First-principles data

r²SCAN gives In3AlP2As2 [#156] a calculated lowest direct bandgap of 0.860 eV.